An O atom (bonded to 2 In and 1 Ga; to 2 In, 1 Ga and 1 Zn without the defect; 3.36 Å from the defect) at an O vacancy with one H 4.8 Å away (charge -1; as H on metal; the missing O was bonded to 1 In and 2 Zn; the metals nearest to the vacant site are In at 1.4 Å, Zn at 2.0 Å, Zn at 2.5 Å, Zn at 3.1 Å and Zn at 3.3 Å) in amorphous In-Ga-Zn oxide (In:Ga:Zn = 1:1:2) was studied in r²SCAN (remark: not checked against measurements; a learned potential made the glass; metals trap two of the electrons, and in HSE06 such forms are almost never as stable as charge +1; without the cell's charged background, about 0.2 eV higher per unit of positive charge; with the core hole its sign may differ), where its initial-state O 1s binding energy relative to the average for oxygen in the defect-free film equals 0.36 eV and its initial-state contribution to the O 1s binding energy shift, referenced to the same atom with no defect present equals -0.53 eV.
Within r²SCAN, an O atom (bonded to 3 Ga; 3.01 Å from the defect) at an O vacancy holding one H (charge -1; as H on metal; the missing O was bonded to 4 Ga; nearest metals Ga at 1.4 Å, Ga at 1.8 Å, Ga at 2.3 Å, Ga at 2.5 Å and Ga at 3.3 Å) in amorphous In-Ga-O with In:Ga = 1:5 (remark: not checked against measurements; a learned potential made the glass; it may ionize in a larger cell; metals trap two of the electrons, and in HSE06 such forms are almost never as stable as charge +1; without the cell's charged background, about 0.2 eV higher per unit of positive charge; with the core hole its sign may differ) is found to have an initial-state O 1s binding energy relative to the average for oxygen in the defect-free film of -0.37 eV and an initial-state contribution to the O 1s binding energy shift, referenced to the same atom with no defect present of -0.14 eV.
Within r²SCAN, an O atom (bonded to 2 Ga and 1 Zn; 3.24 Å from the defect) at interstitial H (charge -1; as H on metal; nearest metals Zn at 1.7 Å, Zn at 1.7 Å, Ga at 2.6 Å, Ga at 3.0 Å and Zn at 3.4 Å) in amorphous Ga-Zn-O with Ga:Zn = 1:1 (remark: not checked against measurements; a learned potential made the glass; the structure isn't a minimum in HSE06; usually not the lowest form at this charge; without the cell's charged background, about 0.2 eV higher per unit of positive charge; with the core hole its sign may differ) is found to have an initial-state O 1s binding energy relative to the average for oxygen in the defect-free film of -0.26 eV and an initial-state contribution to the O 1s binding energy shift, referenced to the same atom with no defect present of 0.04 eV.
Within r²SCAN, an O atom (bonded to 4 Zn; 3.03 Å from the defect) at interstitial H (charge +1; as a hydroxyl; nearest metals Ga at 2.4 Å, In at 2.5 Å, Zn at 2.6 Å, Zn at 2.7 Å and In at 3.2 Å) in amorphous InGaZnO_x (In/Ga/Zn molar ratio 2/1/3) (remark: not checked against measurements; a learned potential made the glass; includes a lasting rearrangement of the glass; without the cell's charged background, about 0.2 eV higher per unit of positive charge; with the core hole its sign may differ) is found to have an initial-state O 1s binding energy relative to the average for oxygen in the defect-free film of 0.17 eV and an initial-state contribution to the O 1s binding energy shift, referenced to the same atom with no defect present of 0.22 eV.
Within r²SCAN, an O atom (bonded to 1 In and 2 Zn; 2.61 Å from the defect) at interstitial H (charge -1; as H on metal; nearest metals Zn at 1.6 Å, In at 2.2 Å, Zn at 2.4 Å, Zn at 3.1 Å and In at 3.3 Å) in amorphous In-Zn-O with In:Zn = 1:2 (remark: not checked against measurements; a learned potential made the glass; usually not the lowest form at this charge; without the cell's charged background, about 0.2 eV higher per unit of positive charge; with the core hole its sign may differ) is found to have an initial-state O 1s binding energy relative to the average for oxygen in the defect-free film of -0.48 eV and an initial-state contribution to the O 1s binding energy shift, referenced to the same atom with no defect present of -0.26 eV.
Within r²SCAN, an O atom (bonded to 1 In, 2 Ga and 1 Zn; 2.71 Å from the defect) at an O vacancy holding one H (charge -1; as H on metal; the missing O was bonded to 1 In and 2 Ga; nearest metals Ga at 1.7 Å, In at 1.8 Å, Ga at 2.1 Å, Ga at 3.0 Å and Ga at 3.5 Å) in amorphous InGaZnO_x (In/Ga/Zn molar ratio 2/3/1) (remark: not checked against measurements; a learned potential made the glass; the structure isn't a minimum in HSE06; metals trap two of the electrons, and in HSE06 such forms are almost never as stable as charge +1; includes a lasting rearrangement of the glass; without the cell's charged background, about 0.2 eV higher per unit of positive charge; with the core hole its sign may differ) is found to have an initial-state O 1s binding energy relative to the average for oxygen in the defect-free film of 0.54 eV and an initial-state contribution to the O 1s binding energy shift, referenced to the same atom with no defect present of 0.04 eV.
An O atom (bonded to 1 In, 1 Ga and 1 Zn; 3.16 Å from the defect) at interstitial H (charge +1; as a hydroxyl; nearest metals Zn at 2.2 Å, Zn at 2.6 Å, Ga at 2.7 Å, Ga at 2.8 Å and In at 2.9 Å) in amorphous InGaZnO_x (In/Ga/Zn molar ratio 1/2/1) was studied in r²SCAN (remark: not checked against measurements; a learned potential made the glass; without the cell's charged background, about 0.2 eV higher per unit of positive charge; with the core hole its sign may differ), where its initial-state O 1s binding energy relative to the average for oxygen in the defect-free film equals -0.07 eV and its initial-state contribution to the O 1s binding energy shift, referenced to the same atom with no defect present equals 0.04 eV.
An O atom (bonded to 1 Ga and 2 Zn; 3.20 Å from the defect) at interstitial H (charge -1; as a hydroxyl; nearest metals Zn at 2.3 Å, Zn at 2.4 Å, In at 2.4 Å, Zn at 2.5 Å and Ga at 3.3 Å) in amorphous InGaZnO_x (In/Ga/Zn molar ratio 2/1/2) was studied in r²SCAN (remark: not checked against measurements; a learned potential made the glass; it may ionize in a larger cell; metals trap two of the electrons, and in HSE06 such forms are almost never as stable as charge +1; without the cell's charged background, about 0.2 eV higher per unit of positive charge; with the core hole its sign may differ), where its initial-state O 1s binding energy relative to the average for oxygen in the defect-free film equals -0.02 eV and its initial-state contribution to the O 1s binding energy shift, referenced to the same atom with no defect present equals 0.08 eV.
An O atom (neighbours Zn at 1.98 Å (which has 3 O), In at 2.05 Å (3 O), In at 2.20 Å (6 O), Zn at 2.38 Å (5 O); 2.9 Å from the defect) at an O vacancy holding one H (charge -1; as H on metal; the missing O was bonded to 1 In and 2 Zn; nearest metals Zn at 1.9 Å, Zn at 2.0 Å, In at 2.4 Å, In at 2.7 Å and Zn at 2.8 Å) in amorphous InGaZnO_x (In/Ga/Zn molar ratio 5/1/6) was studied in r²SCAN (remark: not checked against measurements; a learned potential made the glass; metals trap two of the electrons, and in HSE06 such forms are almost never as stable as charge +1; without the cell's charged background, about 0.2 eV higher per unit of positive charge; with the core hole its sign may differ), where its initial-state O 1s binding energy relative to the average for oxygen in the defect-free film equals 0.23 eV and its initial-state contribution to the O 1s binding energy shift, referenced to the same atom with no defect present equals 0.43 eV.
Within r²SCAN, an O atom (bonded to 3 In and 1 Zn; 3.90 Å from the defect) at interstitial H (charge -1; as H on metal; nearest metals In at 1.8 Å, In at 2.3 Å, In at 2.5 Å, In at 3.1 Å and In at 3.1 Å) in amorphous In-Zn-O with In:Zn = 5:1 (remark: not checked against measurements; a learned potential made the glass; usually not the lowest form at this charge; includes a lasting rearrangement of the glass; without the cell's charged background, about 0.2 eV higher per unit of positive charge; with the core hole its sign may differ) is found to have an initial-state O 1s binding energy relative to the average for oxygen in the defect-free film of 0.27 eV and an initial-state contribution to the O 1s binding energy shift, referenced to the same atom with no defect present of -0.04 eV.
Within r²SCAN, an O atom (bonded to 2 In and 2 Ga; 3.37 Å from the defect) at an O vacancy holding two H (charge 0; as two H on metals; the missing O was bonded to 2 In and 2 Zn; nearest metals In at 2.0 Å, Zn at 2.0 Å, Zn at 2.2 Å, In at 2.7 Å and Ga at 3.3 Å) in a-InGaZnO4 model prepared by cooling at 3 K/ps (remark: not checked against measurements; a learned potential made the glass; with the core hole its sign may differ) is found to have an initial-state O 1s binding energy relative to the average for oxygen in the defect-free film of 0.78 eV and an initial-state contribution to the O 1s binding energy shift, referenced to the same atom with no defect present of 0.05 eV.
An O atom (bonded to 2 In and 1 Ga; 3.39 Å from the defect) at interstitial H (charge +1; as a hydroxyl; nearest metals In at 2.6 Å, Ga at 2.7 Å, In at 2.7 Å, In at 2.9 Å and In at 3.0 Å) in amorphous InGaZnO_x (In/Ga/Zn molar ratio 3/1/1) was studied in r²SCAN (remark: not checked against measurements; a learned potential made the glass; without the cell's charged background, about 0.2 eV higher per unit of positive charge; with the core hole its sign may differ), where its initial-state O 1s binding energy relative to the average for oxygen in the defect-free film equals 0.53 eV and its initial-state contribution to the O 1s binding energy shift, referenced to the same atom with no defect present equals 0.30 eV.
An O atom (bonded to 4 In; 3.58 Å from the defect) at an O vacancy (charge 0; the missing O was bonded to 2 In and 1 Ga; nearest metals In at 1.7 Å, Ga at 1.9 Å, In at 2.4 Å, In at 3.4 Å and In at 3.4 Å) in amorphous In-Ga-O with In:Ga = 2:1 was studied in r²SCAN (remark: not checked against measurements; a learned potential made the glass; it may ionize in a larger cell; with the core hole its sign may differ), where its initial-state O 1s binding energy relative to the average for oxygen in the defect-free film equals 0.27 eV and its initial-state contribution to the O 1s binding energy shift, referenced to the same atom with no defect present equals -0.19 eV.
Within r²SCAN, an O atom (bonded to 4 In; 2.97 Å from the defect) at an O vacancy (charge +2; the missing O was bonded to 4 In; nearest metals In at 2.2 Å, In at 2.6 Å, In at 2.7 Å, In at 2.8 Å and In at 3.6 Å) in amorphous In2O3 (remark: not checked against measurements; a learned potential made the glass; includes a lasting rearrangement of the glass; without the cell's charged background, about 0.2 eV higher per unit of positive charge; with the core hole its sign may differ) is found to have an initial-state O 1s binding energy relative to the average for oxygen in the defect-free film of -0.03 eV and an initial-state contribution to the O 1s binding energy shift, referenced to the same atom with no defect present of 0.08 eV.
An O atom (bonded to 3 In and 1 Ga; to 2 In and 2 Ga without the defect; 3.55 Å from the defect) at an O vacancy (charge 0; the missing O was bonded to 3 Ga; nearest metals Ga at 1.6 Å, Ga at 2.0 Å, Ga at 2.1 Å, In at 3.3 Å and Ga at 3.4 Å) in amorphous In-Ga-O with In:Ga = 1:2 was studied in r²SCAN (remark: not checked against measurements; a learned potential made the glass; includes a lasting rearrangement of the glass; with the core hole its sign may differ), where its initial-state O 1s binding energy relative to the average for oxygen in the defect-free film equals -0.09 eV and its initial-state contribution to the O 1s binding energy shift, referenced to the same atom with no defect present equals 0.13 eV.
An O atom (bonded to 2 In and 1 Zn; to 3 In and 1 Zn without the defect; 3.63 Å from the defect) at an O vacancy with one H 2.2 Å away (charge -1; as H on metal; the missing O was bonded to 2 In and 1 Zn; the metals nearest to the vacant site are In at 1.6 Å, In at 1.8 Å, Zn at 2.3 Å, In at 3.2 Å and In at 3.3 Å) in amorphous In-Zn-O with In:Zn = 1:1 was studied in r²SCAN (remark: not checked against measurements; a learned potential made the glass; the structure isn't a minimum in HSE06; it may ionize in a larger cell; metals trap two of the electrons, and in HSE06 such forms are almost never as stable as charge +1; without the cell's charged background, about 0.2 eV higher per unit of positive charge; with the core hole its sign may differ), where its initial-state O 1s binding energy relative to the average for oxygen in the defect-free film equals -0.27 eV and its initial-state contribution to the O 1s binding energy shift, referenced to the same atom with no defect present equals -0.13 eV.
Within r²SCAN, an O atom (bonded to 3 Zn; to 4 Zn without the defect; 2.60 Å from the defect) at interstitial H (charge +1; as a hydroxyl; nearest metals Zn at 2.3 Å, Zn at 2.4 Å, Zn at 2.5 Å, Zn at 2.8 Å and In at 3.3 Å) in amorphous In-Zn-O with In:Zn = 1:3 (remark: not checked against measurements; a learned potential made the glass; includes a lasting rearrangement of the glass; without the cell's charged background, about 0.2 eV higher per unit of positive charge; with the core hole its sign may differ) is found to have an initial-state O 1s binding energy relative to the average for oxygen in the defect-free film of -0.85 eV and an initial-state contribution to the O 1s binding energy shift, referenced to the same atom with no defect present of -0.49 eV.
An O atom (bonded to 3 Ga; 2.19 Å from the defect) at an O vacancy (charge +2; the missing O was bonded to 2 Ga and 1 Zn; nearest metals Zn at 2.2 Å, Ga at 2.4 Å, Ga at 2.9 Å, Zn at 3.3 Å and Ga at 3.3 Å) in amorphous Ga-Zn-O with Ga:Zn = 5:1 was studied in r²SCAN (remark: not checked against measurements; a learned potential made the glass; includes a lasting rearrangement of the glass; without the cell's charged background, about 0.2 eV higher per unit of positive charge; with the core hole its sign may differ), where its initial-state O 1s binding energy relative to the average for oxygen in the defect-free film equals 0.19 eV and its initial-state contribution to the O 1s binding energy shift, referenced to the same atom with no defect present equals 0.26 eV.
Within r²SCAN, an O atom (bonded to 3 In and 1 Zn; 3.94 Å from the defect) at interstitial H (charge -1; as a hydroxyl; nearest metals Zn at 2.1 Å, Zn at 2.4 Å, In at 2.7 Å, In at 2.8 Å and In at 2.9 Å) in amorphous In-Zn-O with In:Zn = 2:1 (remark: not checked against measurements; a learned potential made the glass; it may ionize in a larger cell; metals trap two of the electrons, and in HSE06 such forms are almost never as stable as charge +1; without the cell's charged background, about 0.2 eV higher per unit of positive charge; with the core hole its sign may differ) is found to have an initial-state O 1s binding energy relative to the average for oxygen in the defect-free film of -0.04 eV and an initial-state contribution to the O 1s binding energy shift, referenced to the same atom with no defect present of 0.03 eV.
Within r²SCAN, an O atom (bonded to 3 In and 1 Ga; 3.35 Å from the defect) at an O vacancy with one H 3.7 Å away (charge -1; as H on metal; the missing O was bonded to 2 In and 1 Ga; the metals nearest to the vacant site are In at 2.0 Å, In at 2.0 Å, In at 3.4 Å, In at 3.4 Å and In at 3.5 Å) in amorphous In-Ga-O with In:Ga = 3:1 (remark: not checked against measurements; a learned potential made the glass; metals trap two of the electrons, and in HSE06 such forms are almost never as stable as charge +1; without the cell's charged background, about 0.2 eV higher per unit of positive charge; with the core hole its sign may differ) is found to have an initial-state O 1s binding energy relative to the average for oxygen in the defect-free film of -0.29 eV and an initial-state contribution to the O 1s binding energy shift, referenced to the same atom with no defect present of -0.01 eV.
An O atom (bonded to 1 Ga and 3 Zn; 3.01 Å from the defect) at interstitial H (charge -1; as H on metal; nearest metals Zn at 1.6 Å, Zn at 1.7 Å, Zn at 2.7 Å, Zn at 2.9 Å and Zn at 3.0 Å) in amorphous Ga-Zn-O with Ga:Zn = 1:5 was studied in r²SCAN (remark: not checked against measurements; a learned potential made the glass; usually not the lowest form at this charge; includes a lasting rearrangement of the glass; without the cell's charged background, about 0.2 eV higher per unit of positive charge; with the core hole its sign may differ), where its initial-state O 1s binding energy relative to the average for oxygen in the defect-free film equals 0.59 eV and its initial-state contribution to the O 1s binding energy shift, referenced to the same atom with no defect present equals 0.25 eV.
An O atom (neighbours Zn at 1.85 Å (which has 3 O), Ga at 1.96 Å (5 O), Zn at 1.98 Å (4 O), Zn at 2.10 Å (4 O); 3.27 Å from the defect) at an O vacancy (charge 0; the missing O was bonded to 4 Zn; nearest metals Zn at 1.6 Å, Zn at 1.8 Å, Zn at 1.9 Å, Zn at 2.6 Å and Ga at 3.5 Å) in amorphous In-Ga-Zn oxide (In:Ga:Zn = 1:3:6) was studied in r²SCAN (remark: not checked against measurements; a learned potential made the glass; with the core hole its sign may differ), where its initial-state O 1s binding energy relative to the average for oxygen in the defect-free film equals -0.28 eV and its initial-state contribution to the O 1s binding energy shift, referenced to the same atom with no defect present equals 0.22 eV.
An O atom (bonded to 1 In, 2 Ga and 1 Zn; 2.46 Å from the defect) at an O vacancy holding one H (charge -1; as H on metal; the missing O was bonded to 2 In, 1 Ga and 1 Zn; nearest metals Ga at 1.9 Å, Zn at 2.1 Å, In at 2.2 Å, In at 2.4 Å and In at 3.6 Å) in amorphous InGaZnO_x (In/Ga/Zn molar ratio 3/2/1) was studied in r²SCAN (remark: not checked against measurements; a learned potential made the glass; it may ionize in a larger cell; metals trap two of the electrons, and in HSE06 such forms are almost never as stable as charge +1; without the cell's charged background, about 0.2 eV higher per unit of positive charge; with the core hole its sign may differ), where its initial-state O 1s binding energy relative to the average for oxygen in the defect-free film equals 0.38 eV and its initial-state contribution to the O 1s binding energy shift, referenced to the same atom with no defect present equals -0.04 eV.
Within r²SCAN, an O atom (bonded to 4 Zn; 3.25 Å from the defect) at interstitial H (charge +1; as a hydroxyl; nearest metals Zn at 2.2 Å, Ga at 2.5 Å, Zn at 2.5 Å, Zn at 2.9 Å and Ga at 3.0 Å) in amorphous Ga-Zn-O with Ga:Zn = 1:2 (remark: not checked against measurements; a learned potential made the glass; without the cell's charged background, about 0.2 eV higher per unit of positive charge; with the core hole its sign may differ) is found to have an initial-state O 1s binding energy relative to the average for oxygen in the defect-free film of -0.10 eV and an initial-state contribution to the O 1s binding energy shift, referenced to the same atom with no defect present of 0.03 eV.